{"formula": "Ag₃NSeO₃", "sg": "R3c", "xc": "DD-r2SCANH with spin-orbit coupling", "DD-r²SCANH Eg(min. direct) − Eg(fundamental) [eV]": 0.13}
{"formula": "titania", "sg": "C2/c", "xc": "DD-r2SCANH", "DD-r²SCANH Eg(min. direct) − Eg(fundamental) [eV]": 0.03}